Simulation summary

crystal, space group, system, method, remark, result
beta-moly disilicide, P6222, "point defect W_i, under the most favourable growth conditions for the dopant, Δμ_W = -0.25 eV relative to the elemental phase", r2SCAN with HSE06 band edges, an unsure finite-size correction; a lower state may be missing; not checked against measurements, E_form at the VBM (q = +2) 8.83 eV; E_form at the VBM (q = 0) 9.33 eV
YAu2Si2, I4/mmm, "(101) single crystal, in-plane transport perpendicular to [010], fully diffuse surface scattering (p = 0)", r2SCAN + a Boltzmann size-effect model, not checked against measurements; its bulk resistivity comes from a calculation that missed its lab check, "ρ_film (5 nm, 295 K) 32.4 uOhm cm; ρ_film (10 nm, 295 K) 25.3 uOhm cm; ρ_film (20 nm, 295 K) 21.5 uOhm cm"